Simulation summary

At the LAK on r2SCAN geometries level, an In atom (bonded to 5 O; to 6 O without the defect; 2.33 Å from the defect) at an O vacancy (charge +2; the missing O was bonded to 1 In, 2 Ga and 1 Zn; nearest metals Ga at 2.2 Å, Ga at 2.2 Å, In at 2.3 Å, Zn at 2.7 Å and In at 3.3 Å) in amorphous InGaZnO4 (remark: such values missed their lab check, which had only other elements; a learned potential made the glass) shows a nuclear quadrupole interaction constant C_Q(¹¹⁵In) of -122 MHz.
At the DFT-r2SCAN level, an In atom (bonded to 5 O; to 6 O without the defect; 2.97 Å from the defect) at an O vacancy (charge +2; the missing O was bonded to 4 In; nearest metals In at 2.0 Å, In at 2.2 Å, In at 2.3 Å, In at 3.0 Å and Ga at 3.2 Å) in amorphous In-Ga mixed oxide with a molar In-to-Ga ratio of 3:1 (remark: such values missed their lab check, which had only other elements; a learned potential made the glass) shows a nuclear quadrupole interaction constant C_Q(¹¹⁵In) of 324 MHz and an asymmetry η$_{Q}$ of the quadrupole coupling tensor of 0.84.